Computed values

Compound, Symmetry, System, Theory, Remark, Result
(1 1 0)-oriented SnCuRhMg surface, "F4̄3m, cubic", 11.1 Å film, BEEF-vdW, -, work function φ 4.35 eV
AlGa₂As₂Sb, "Pm, monoclinic", "Sb_As× defect (site 3 of 4), 24-atom cell, from the pure elements", PET-OMat-S (machine-learned potential), -, ΔEf 0.49 eV
Ca₅As₄P₄, "C2/m, monoclinic", "Vac_Ca× defect (site 2 of 3), 26-atom cell", HISS, doubtful, calculated energy gap between occupied and unoccupied states 0.517 eV
linzhiite (FeSi₂), -, "As_Fe defect, 1 in 8", GGA-PBEsol, -, lattice parameter a 2.748 Å; lattice parameter c 5.123 Å; average distance from the impurity site to the 8 nearest atoms 2.513 Å; ΔV_atom/V_atom 5.597 %
TiGa2F8, C2/m, -, r²SCAN, -, lattice parameter a 8.353 Å; cell length b 6.839 Å; lattice parameter c 5.114 Å
UPd2Al3, P6/mmm, "neutral Al vacancy, 36-atom cell, from the pure elements", HSE, not the ground state; doubtful: it includes the strain energy of another functional's geometry, ΔEf 2.29 eV
Al₃Au₄La₂Si, "P4̄m2, tetragonal", "Zn_Au defect (site 1 of 3), 1 in 16", WC, doubtful: it includes the strain energy of another functional's geometry, substitution energy 0.68 eV
(0 1 0)-oriented Ga₂AsSb surface, "Pmn2₁, orthorhombic", 16.7 Å film, HSE, -, average nearest-neighbour interatomic distance 2.506 Å; vertical distance between the film's topmost and bottommost nuclei 15.18 Å; shortest interatomic distance 2.436 Å